DFT results

Q: What does r2SCAN+rVV10 give for Y2Rh3Sn5 (Cmc21)?
A: The D_calc is 8.64 g/cm3, the decomposition energy ΔE_d (compound minus competing phases) is -17 meV atom⁻¹, the cohesive energy E_c is 5.14 eV/atom and the density of states at the Fermi level is 0.39 per eV per atom.